Computed values

We ran GGA-PBE on LaYCuO4 in Aem2 (-2.4% biaxial strain in the (010) plane) and found that its electronic density of states near the Fermi level (within about 0.4 eV) is 0.175 states/eV per atom, its E_strain is 11.40 meV atom⁻¹ and its average in-plane stress (σ_xx + σ_yy)/2 (tensile > 0) is -5.525 GPa.
We ran r²SCAN on Mo6InS8 in R-3 (-2.25% biaxial strain in the (0001) plane) (remark: doubtful) and found that its electronic density of states near the Fermi level (within about 0.4 eV) is 0.493 states/eV per atom.
When PbSi5C5Sn in Cm is calculated with PW91 (remark: doubtful), the electronic density of states near the Fermi level (within about 0.4 eV) is 0.220 states/eV per atom.
When ScB2P3 in Cmcm is calculated with DFT-LDA, the electronic density of states near the Fermi level (within about 0.4 eV) is 0.262 states/eV per atom.
When Mn3CuZn4 in Im-3m is calculated with DFT-LDA, the electronic density of states near the Fermi level (within about 0.4 eV) is 0.598 states/eV per atom and the maximum site-projected spin moment is 3.130 μ_B.
We ran SCAN on WRe2O9 in P4/mmm and found that its electronic density of states near the Fermi level (within about 0.4 eV) is 0.153 states/eV per atom.
When HfWTi2O8 in Cm (+4.5% uniaxial strain along [010]) is calculated with GGA-PBE, the electronic density of states near the Fermi level (within about 0.4 eV) is 0.320 states/eV per atom.
We ran PW91 on Cu12Sn2SiGe in Fmm2 (-3% biaxial strain in the (010) plane) and found that its electronic density of states near the Fermi level (within about 0.4 eV) is 0.254 states/eV per atom.
We ran r²SCAN on Ir2NbVO8 in Pmmm and found that its electronic density of states near the Fermi level (within about 0.4 eV) is 0.370 states/eV per atom, its near-E_F spin polarization is 26.98 % and its maximum site-projected spin moment is 0.862 μ_B.
When GaSb2 in Pa-3 is calculated with GGA-PBE (remark: doubtful), the electronic density of states near the Fermi level (within about 0.4 eV) is 0.608 states/eV per atom.
We ran MS2 on Ga4B2N3Sb3 in Cm and found that its electronic density of states near the Fermi level (within about 0.4 eV) is 0.259 states/eV per atom.
We ran PBE+D3(BJ) on W2Re2S4TeSe3 in Pm (at 1 GPa) and found that its electronic density of states near the Fermi level (within about 0.4 eV) is 0.389 states/eV per atom.
We ran r²SCAN on Zr2TaCo2Si3 in Cmc21 and found that its electronic density of states near the Fermi level (within about 0.4 eV) is 0.597 states/eV per atom.
When WSi2C3 in P3m1 is calculated with RPBE (remark: doubtful: the average over energy may be far from the value at the Fermi level itself, and can even change the other way), the electronic density of states near the Fermi level (within about 0.4 eV) is 0.300 states/eV per atom.
When Ga3Al3N5As in Cm (+2% biaxial strain in the (010) plane) is calculated with LAK (remark: doubtful), the electronic density of states near the Fermi level (within about 0.4 eV) is 0.050 states/eV per atom.
We ran GGA-PBEsol on Na2PF in P3 (-0.75% uniaxial strain along [0001]) and found that its electronic density of states near the Fermi level (within about 0.4 eV) is 0.393 states/eV per atom, its E_strain is 0.168 meV atom⁻¹ and its uniaxial stress (tension positive) is -0.301 GPa.
We ran rSCAN on Ti2TaW3Al10 in P4mm and found that its electronic density of states near the Fermi level (within about 0.4 eV) is 0.456 states/eV per atom.
We ran GGA-PBE on copper (Cu) in Fm-3m and found that its electronic density of states near the Fermi level (within about 0.4 eV) is 0.302 states/eV per atom and its frequency of the highest optical mode at Γ in the computed cell is 238.1 1/cm.
When InCuO in Aem2 (-0.5% uniaxial strain along [100]) is calculated with GGA-PBEsol, the electronic density of states near the Fermi level (within about 0.4 eV) is 0.189 states/eV per atom and the E_strain is 0.063 meV atom⁻¹.
When Bi3TiAl2O9 in P4/mmm (at 8 GPa) is calculated with DFT-LDA, the electronic density of states near the Fermi level (within about 0.4 eV) is 0.182 states/eV per atom.
We ran r²SCAN on titanium(III) phosphate (TiPO4) in Cmcm (+1% biaxial strain in the (010) plane) (remark: doubtful) and found that its electronic density of states near the Fermi level (within about 0.4 eV) is 0.213 states/eV per atom.
When TaNbN2 in P-6 (-0.5% biaxial strain in the (0001) plane) is calculated with GGA-PBE (remark: doubtful), the electronic density of states near the Fermi level (within about 0.4 eV) is 0.138 states/eV per atom.
We ran GGA-PBEsol on Ga2AsN3 in R3 and found that its electronic density of states near the Fermi level (within about 0.4 eV) is 0.151 states/eV per atom.
When Sr2CaRu3O9 in Cmmm is calculated with DFT-LDA, the electronic density of states near the Fermi level (within about 0.4 eV) is 0.725 states/eV per atom, the near-E_F spin polarization is 2.31 % and the maximum site-projected spin moment is 0.728 μ_B.